Simulation summary

compound  space group  method  bulk modulus [GPa]
Al2RuRh  P4/mmm  PET-OMat-S (machine-learned potential)  195
NbTiSi4  Amm2  PET-OMat-S (machine-learned potential)  144